Simulation summary

At the r2SCAN level, a free-standing [110] NW (diameter 0.87 nm) of Mo3Si [Pm-3n, cubic] (28 atoms per repeat, as Mo21Si7) shows a mean change in bond length after relaxation, relative to the as-cut structure of -2.8 % and a max. NW cross-sectional width (nucleus to nucleus) of 7.9 Å.